When Cu3ScTe3 (copper scandium telluride) [R-3] is calculated with r2SCAN shifted to the HSE06 gap, the refractive index perpendicular to the c axis at 589 nm is 4.24 and the refractive index along the c axis at 589 nm is 4.26.